{"formula": "amorphous InGaZnO4", "case": "Ga atom (bonded to 4 O; 2.81 Å from the defect) at an O vacancy holding one H (charge -1; as H on metal; the missing O was bonded to 2 Ga and 1 Zn; nearest metals Ga at 1.6 Å, Zn at 1.6 Å, Ga at 1.9 Å, Zn at 3.6 Å and Ga at 3.8 Å)", "xc": "HSE06 on r2SCAN geometries", "remark": "such values missed their lab check; a learned potential made the glass; metals trap two of the electrons, and in HSE06 such forms are almost never as stable as charge +1; includes a lasting rearrangement of the glass", "quadrupole coupling C_Q of ⁷¹Ga [MHz]": -9.8}